DFT results

Calculations on C$_2$TiW$_2$ (space group Immm) with PBEsol yield a K$_0$ of 271 GPa.
Calculations on AuCuSn (space group I4/mmm) with r2SCAN+SOC yield an electronic DOS in a window of about ±0.2 eV centered on the Fermi energy of 0.286 states/eV per atom.
Calculations on Hf$_2$N$_4$NbZr (space group P-6m2) with TM yield an electronic DOS in a window of about ±0.2 eV centered on the Fermi energy of 0.359 states/eV per atom.
Calculations on isokite (CaFMgO$_4$P) (shear strain of +2.25% between the [100] and [010] directions) with HSE06 yield a theoretical smallest valence-to-conduction band gap at the same k-point of 7.705 eV.
Calculations on AlO$_6$Sc$_3$ (space group R-3) with PBEsol yield a minimum optical phonon frequency ω$_{min}$ at the Γ point (imaginary modes negative) of 169.8 1/cm, a relative permittivity ε$_r$ (electronic contribution, averaged over directions) of 4.341, a long-wavelength refractive index n$_∞$ averaged over polarisation directions of 2.084 and a n$_e$ − n$_o$ of -0.015.
Calculations on Ti4N2PAs (space group P-6m2) with PBEsol yield a minimum optical phonon frequency ω$_{min}$ at the Γ point (imaginary modes negative) of 147.7 1/cm.
Calculations on Cs$_2$H$_6$Pd (space group Fm-3m) with MS1 yield a CBM effective mass of 0.98 m_0.
Calculations on Li$_2$Se$_2$Sr (space group P-3m1) with PBEsol yield a hole effective mass m$_h$* harmonically averaged over directions of 0.502 m_0, a Voigt–Reuss–Hill shear modulus of 27.24 GPa, a Hill-averaged Young's modulus of 66.41 GPa, an elastic tensor component C$_{11}$ of 72.31 GPa and an elastic tensor component C$_{12}$ of 19.04 GPa.
With PBEsol, we obtain for Ag$_2$CaS$_4$Ti (space group I-4) a K$_0$ of 59 GPa.
With MACE-MPA-0 (machine-learned potential), we obtain for AgAl$_2$CuTi$_2$ (space group P-6m2) a V/N of 15.7 A^3/atom.
With PBEsol, we obtain for CoCu$_2$Ni$_3$ (space group P2/m) an electronic DOS in a window of about ±0.2 eV centered on the Fermi energy of 1.090 states/eV per atom, a near-E$_F$ spin polarization of -64.07 %, a Voigt–Reuss–Hill shear modulus of 88.15 GPa, a Hill-averaged Young's modulus of 231.8 GPa, a largest on-site spin moment of 1.675 μB and a ν$_H$ of 0.315.
With r²SCAN, we obtain for CdHg$_2$STe$_2$ (space group P3m1) a minimum optical phonon frequency ω$_{min}$ at the Γ point (imaginary modes negative) of 17.82 1/cm.